r2SCAN with semicore states gives an In atom (bonded to 5 O at 2.04 to 2.18 Å) in In-Zn-O in the amorphous phase (In:Zn at. ratio 5:1) (pristine, quenched model 5) (remark: such values missed their lab check, which had only other elements; a learned potential made the glass) an indium-115 quadrupolar coupling C_Q of 186 MHz.
HSE06 on r2SCAN geometries predicts that an In atom (bonded to 5 O; 2.64 Å from the defect) at interstitial H (charge +1; as a hydroxyl; nearest metals In at 2.6 Å, Ga at 2.7 Å, In at 2.7 Å, In at 3.3 Å and In at 3.4 Å) in amorphous In-Ga-Zn oxide (In:Ga:Zn = 10:1:1) (remark: such values missed their lab check, which had only other elements; a learned potential made the glass; includes a lasting rearrangement of the glass; the sign means little, as η is near 1) has an indium-115 quadrupolar coupling C_Q of 214 MHz.